Computed values

Q: What does r2SCAN+U give for Co4FeLa3O15Sr2 (space group R3m, No. 160)?
A: The Fe 3d electron count per atom (filled states) is 5.6, the normalized first moment of the occupied Fe 3d projected density of states about EF is -6.15 eV, the O 2p electron count per atom (filled states) is 5.0 and the normalized first moment of the occupied O 2p projected density of states about EF is -2.91 eV.

Task: estimate the DFT (r2SCAN) result for CaPd5Sn (space group P4/mmm).
Answer: incompressibility 117 GPa

Task: estimate the r2SCAN+rVV10 result for InLa3Se2 (space group Immm, No. 71).
Answer: wavelength of the dip in R(λ) 390 nm and R at the reflectance dip 22 %

Task: estimate the DFT (r2SCAN) result for AlO16Rh3Sr8 (space group I-42m, No. 121).
Answer: DOS(EF) 0.38 per eV per atom

Q: What does DFT (r2SCAN) give for ordered ScIn0.5Al0.5 (space group P4/mmm, No. 123)?
A: The average imaginary part of the interband relative permittivity (800–2500 nm) is 28.

Task: estimate the DFT (r2SCAN) result for Cr2ScSe6Tl3 (space group C2/m, No. 12).
Answer: E_form -0.94 eV atom⁻¹

Q: What does r2SCAN+rVV10 give for AlK2NaP2 (space group Ibam, No. 72)?
A: The elastic stiffness C11 is 51.4 GPa, the elastic stiffness C12 is 18.0 GPa, the elastic stiffness C13 is 10.8 GPa, the elastic stiffness C22 is 50.7 GPa, the elastic stiffness C23 is 19.5 GPa and the elastic stiffness C33 is 72.4 GPa.

Q: What does r2SCAN+U give for CrCl2 (chromium(II) chloride) (space group Pnnm, No. 58)?
A: The mean atoms-in-molecules (AIM) basin volume for Cr is 12.2 Å^3 and the mean atoms-in-molecules (AIM) basin volume for Cl is 29.0 Å^3.

Q: What does DFT (r2SCAN) give for Ba3Ga3Pd2 (space group Cmcm, No. 63)?
A: The real part of the dielectric function at 633 nm is -4.7 and the optical dielectric constant (imaginary part, 633 nm) is 11.

Task: estimate the DFT (r2SCAN) result for Co2RhTi5Zr2 (space group P4/mbm, No. 127).
Answer: average net Bader charge per Zr atom 0.66 e, average net Bader charge per Ti atom 1.01 e, average net Bader charge per Co atom -2.12 e and average net Bader charge per Rh atom -2.12 e

Task: estimate the DFT (r2SCAN) result for Ba8IrAgAu2 (space group P2/m).
Answer: V/N 47.6 Å3/atom

Task: estimate the DFT (r2SCAN) result for AuCuGa2Y (space group P4/nmm, No. 129).
Answer: principal component of the electric field gradient at the yttrium site 1.96 ×10²¹ V/m², (Vxx − Vyy)/Vzz at the Y site 0.00, principal component of the electric field gradient at the copper site 0.61 ×10²¹ V/m², (Vxx − Vyy)/Vzz at the Cu site 0.00, absolute value of eQV_zz/h at the copper nucleus 3.26 MHz and highest pure quadrupole resonance frequency of copper 1.63 MHz